DFT results

At the HSE06 level, InYSe2 (No. 166) shows a theoretical E_gap of 1.25 eV.
According to HSE06, Ba4Fe6O16Se (No. 217) has a theoretical E_gap of 4.45 eV.
At the HSE06 level, Pb16HgZr15O48 (P1) shows a theoretical E_gap of 1.43 eV.
At the HSE06 level, Al4Y3LaO12 (No. 6) shows a theoretical E_gap of 6.80 eV.
According to G0W0 with spin-orbit coupling, spinel cadmium indium selenide has a theoretical E_gap of 1.09 eV. Measurements on CdIn2Se4 (α, P-42m) find a band gap of 1.55 eV (indirect, photoconductivity).
At the DD-r²SCANH with spin-orbit coupling level, GaAlSe3 (Cc) shows a theoretical E_gap of 2.44 eV.
According to HSE06 with spin-orbit coupling, Al2GaCuAs2S2 (No. 115) has a theoretical E_gap of 1.92 eV.
At the r²SCAN+rVV10 level, Pb2Ba3O3 (No. 63) shows a theoretical E_gap of 0.00 eV.
According to HSE06, I-phase copper(I) tetrathiomolybdate has a theoretical E_gap of 1.89 eV.
According to HSE06, BeF2 (beryllium difluoride) (No. 166) has a theoretical E_gap of 10.23 eV.
At the HSE06 level, Sn2O3 (ditin trioxide) (No. 148) shows a theoretical E_gap of 3.22 eV.
According to DD-RSH-CAM with spin-orbit coupling, Ag2HgGeS4 (Pc) has a theoretical E_gap of 1.93 eV.